{"formula": "gallium(III) arsenide (GaAs)", "case": "Si_Ga-N_As associate", "xc": "HSE", "metastable charge-state transition level (1+/0) referenced to the VBM [eV]": 1.27, "metastable charge-state transition level (1+/0) under the CBM [eV]": 0.08, "metastable charge-state transition level (0/1−) referenced to the VBM [eV]": 1.09, "metastable charge-state transition level (0/1−) under the CBM [eV]": 0.25}
{"formula": "baddeleyite (zirconium dioxide)", "case": "Ti_Zr-N_O associate", "xc": "r²SCAN", "metastable charge-state transition level (2+/1+) referenced to the VBM [eV]": 1.38, "metastable charge-state transition level (1+/0) referenced to the VBM [eV]": 1.29, "metastable charge-state transition level (0/1−) referenced to the VBM [eV]": 1.05}
{"formula": "monoclinic HfO2", "sg": "P21/c", "case": "In on Hf's site next to S on O's site", "xc": "HSE", "remark": "In_Hf–S_O(+5) can rearrange into a lower defect; In_Hf–S_O(+5) may not be converged; a level of In_Hf–S_O may be missing", "metastable charge-state transition level (5+/4+) referenced to the VBM [eV]": 1.75, "metastable charge-state transition level (5+/4+) under the CBM [eV]": 3.94}
{"formula": "zircon-type hafnium orthosilicate", "case": "Si_Hf-Si_Hf associate", "xc": "r²SCAN", "metastable charge-state transition level (0/1−) referenced to the VBM [eV]": 3.31, "metastable charge-state transition level (1−/2−) referenced to the VBM [eV]": 3.25}